Crystal, Symmetry, System, Theory, Result, observed
Mn2Mo3, "P4/mmm, No. 123", -, SevenNet-l3i5 (machine-learned potential), lowest optical phonon at the zone centre (negative if imaginary) 70.54 cm⁻¹, -
Zn2Hg3Se5, "R3m, No. 160", -, PET-MAD-S 1.6 (machine-learned potential), lowest optical phonon at the zone centre (negative if imaginary) 18.73 cm⁻¹, -
cesium uranyl chloride, "C2/m, No. 12", "biaxial ε_∥ = +2.25%, (001) plane", r2SCAN, lowest optical phonon at the zone centre (negative if imaginary) 36.75 cm⁻¹; mean electronic relative permittivity 2.713; long-wavelength refractive index (mean over directions) 1.647, "unstrained Cs2UO2Cl4 (C2/m): refractive index = 1.614 (at 589 nm, least principal value)"
Al3Ga4N3As4, "Imm2, No. 44", -, SevenNet-0 (machine-learned potential), lowest optical phonon at the zone centre (negative if imaginary) 45.53 cm⁻¹, -